Computed values

## trigonal MgZn₂O₃ [P3m1], -2% biaxial strain in the (0001) plane
rigid-ion Morse (force field) results
remark: without LO-TO splitting
highest optical phonon frequency at Γ: 718 cm⁻¹

## Li2BiPF12 [P-1], on the lattice of Li2BiAsF12
DFT (PBEsol) results
calculated electronic band gap: 2.2 eV

## orthorhombic ZrTaTi₂Si₄ [Pmm2]
PET-MAD-S 1.6 (machine-learned potential) results
remark: without LO-TO splitting
highest optical phonon frequency at Γ: 402 cm⁻¹

## orthorhombic PtPd₅Si₃ [Amm2]
PET-OMat-S (machine-learned potential) results
min. optical phonon freq. at Γ (imag. as negative): 63.82 cm⁻¹